- Mn1 N2 O6 (space group No. 205), Fe on the Mn site (Fe_Mn), 1 in 4: DFT-PBEsol length of lattice vector a 7.611 angstrom, average distance from the impurity site to the 6 nearest atoms 2.091 angstrom, change in average atomic volume -1.267 %
- BN, Si substituting for B in a sheet, 11.1% Si: HSEsol (remark: doubtful) IP 5.20 eV
- ordered MoS0.5Se1.5 (space group No. 156), neutral missing S atom (v_S), 24-atom cell: PBE0 calculated largest energy gap near the Fermi level 1.148 eV, calculated energy of the lowest unoccupied state relative to the highest occupied state 1.148 eV
- Hf1 S4 Sn1 (space group No. 10), nanosheet, 2 layers: HSEsol CBM depth below vacuum 6.22 eV
- ordered AlP0.5As0.5 (100) (space group No. 115), 9.9 Å film: DFT-PBE nearest-neighbor distance averaged over all atoms 2.402 angstrom, geometric slab thickness excluding atomic radii 8.515 angstrom, minimum interatomic distance 2.344 angstrom
- ordered Ta0.5Nb1.5VN3 (space group No. 156): DFT (r2SCAN) length of lattice vector a 2.891 angstrom, cell parameter along the c axis 16.80 angstrom
- Hf1 O4 W1 (space group No. 123), neutral missing W atom (v_W), 24-atom cell: DFT-PBEsol (remark: doubtful) density of states within about 0.4 eV of the Fermi energy 0.306 states/eV per atom
- Ga1 Mg1 Ni2 (110) (space group No. 225), 6.2 Å film: DFT (r2SCAN) calculated E_gap 0.00 eV
- Ge2 Ni1 Pt1 (010) (space group No. 26), 11.9 Å film: DFT-PBEsol nearest-neighbor distance averaged over all atoms 2.389 angstrom, geometric slab thickness excluding atomic radii 10.48 angstrom, minimum interatomic distance 2.357 angstrom
- B2CSe (space group R3m), sheet, 2 layers: DFT-PBE hole eff. mass (directional harmonic avg.) 0.252 m0
- S6 Sc2 Sr3 (space group No. 139): DFT-PBE average electron effective mass 0.99 m0
- Fe8 Mo2 Ti1 W1 (space group No. 156): DFT-PBE (remark: doubtful: it includes the strain energy of another functional's geometry) TiMo3Fe8–TiW3Fe8 mixing energy (P3m1 endmembers as reference) -0.192 meV per atom
- B4N3P (space group P3m1), (11-20) surface, 6.7 Å film: DFT (r2SCAN) IP 4.81 eV
- CaMg3O4 (space group Pm-3m): DFT-PBEsol atomic volume 10.6 Å³ per atom
- Bi2 Se1 Te2 (space group No. 166), neutral Se on the Bi site (Se_Bi), 35-atom cell, from the pure elements: SevenNet-l3i5+D3(BJ) (machine-learned potential) formation energy E_f 0.99 eV
- Cd2 Hg1 Se1 Te2 (space group No. 156): SCAN (remark: doubtful: it includes the strain energy of another functional's geometry) E_f -0.38 eV atom⁻¹